Computed values

1. CuPt-ordered Ga2PAs: DFT-HSE06 calculated min. direct gap 1.632 eV; vs observed: GaP0.5As0.5 (alloy, F-43m): smallest direct gap 2.04 eV (polycrystal, 1e+17 carriers per cm³, 300 K, electroreflectance)
2. indium(II) selenide (InSe), two-dimensional structure, biaxial strain ε∥ = +4.8%: vdW-DF-C09 average electron effective mass 0.17 m0